Formula, System, Method, Remark, Result
Ga-Zn-O in the amorphous phase (Ga:Zn at. ratio 1:1), "O atom (bonded to 1 Ga and 3 Zn; 2.87 Å from the defect) at an O vacancy holding one H (charge -1; as H on metal; the missing O was bonded to 2 Ga and 1 Zn; nearest metals Ga at 1.4 Å, Ga at 2.0 Å, Zn at 2.0 Å, Ga at 3.3 Å and Ga at 3.5 Å)", LAK on r²SCAN geometries, such values missed their lab check; a learned potential made the glass; metals trap two of the electrons; includes a lasting rearrangement of the glass, ¹⁷O quadrupolar coupling constant C_Q -3.49 MHz
In-Zn-O in the amorphous phase (In:Zn at. ratio 2:1), "In atom (bonded to 5 O; 3.55 Å from the defect) at interstitial H (charge -1; as a hydroxyl; nearest metals Zn at 2.4 Å, In at 2.8 Å, In at 2.9 Å, In at 3.0 Å and In at 3.1 Å)", LAK on r²SCAN geometries, "such values missed their lab check, which had only other elements; a learned potential made the glass; metals trap two of the electrons, and in HSE06 such forms are almost never as stable as charge +1", C_Q(¹¹⁵In) 319 MHz
tetragonal magnesium fluoride, Wᵢ, DFT-r2SCAN, -, tungsten Bader net charge at a total defect charge of -2 -1.20 e
amorphous hydrogenated silicon carbide (a-SiC:H) containing 42 at.% hydrogen (Si₄₀C₄₄H₆₀ model), "reaction Si-CH3 + HBr → Si-Br + CH4 of one molecule with one Si-CH3 bond, at one 1.87 Å bond picked for a low transition state, with the attacked Si bonded to 1 H and 3 C, and the leaving C to 3 H and 1 Si at angles of 107°, 112° and 114° to the bond, before the molecule comes", r²SCAN+rVV10, the glass is a bond-switching model, Bader charge on Si at the site of attack 2.70 e; leaving C Bader charge -0.74 e
single Zn adatom at a densely packed step edge of Ag(100), -, r²SCAN+rVV10, this method missed its lab check on barriers, "migration barrier on the upper terrace, by hopping 0.403 eV; energy barrier for hops parallel to the step, at its lower edge 0.329 eV; ΔE_ES for the hopping mechanism, E_TS(descent) − E_TS(terrace) 0.149 eV; exchange barrier for interlayer transport down the step, measured from the upper-edge site 0.390 eV; excess energy of the exchange-descent transition state over the terrace-diffusion transition state 0.074 eV"
"hydroxylated bixbyite In2O3(111), with 3.4 bridging OH per nm²", "F atom (in F5W; bonded to W; F-W 1.84 Å; one of 2 alike) of the adsorbed product of the step O-H* + WF6 → O-WF5* + HF, coverage 0.56 per nm²", r²SCAN ΔSCF on r²SCAN+rVV10 geometries, "not checked against measurements; the product may have lower forms; less sure, as electrons probably drifted into a level that the hole pulls down", F 1s core-level shift (CLS) from the line of F bound to W in gas-phase WF₆ -2.75 eV; final-state term of ΔBE(F 1s) vs. gas-phase WF₆ (reference F bonded to W) -1.32 eV
"180°-rotated GeI₂ homobilayer with a top-layer shift of 5/12 of the long cell diagonal, measured from AbC CbA stacking", "sites lettered from the bottom, anions in capitals, AbC AcB is at 1/3", r²SCAN+rVV10, not checked against measurements, total energy relative to the AbC AcB stacking 8.84 meV per unit cell; interlayer gap Δz between the interfacial atomic planes 3.506 Å; potential step ΔV (upper minus lower vacuum) 3.9 mV
amorphous Al₂O₃ with an amorphous HfO₂ overlayer, "O atom (bonded to 1 H at 0.97 Å, 1 Al at 1.80 Å and 1 Hf at 2.15 Å; bonded to the added H; 0.5 Å into the amorphous HfO2 from the interface) at an O vacancy with added H (charge +3; 1.2 Å into the amorphous HfO2 from the interface) in a stack", DFT-HSE06, one small model of the interface; includes a wider rearrangement of the stack; atoms move off their sites; the passivant doesn't stay bonded at the defect, IAO atomic charge of oxygen in the electronic ground state -0.78 e